Computed values

C interstitial near the SiO2/4H-SiC(1-100) interface, 6.2 Å into the 4H-SiC from interface 2, bonded to 1 C + 2 Si at charge +2, bonded to 4 Si at charge -2 / HSE06 hybrid DFT (remark: one site in one model; the defect moves or rebonds away from this site; its depth differs with its charge; this method missed its lab check) / defect effective U parameter centered on charge state -1: 0.63 eV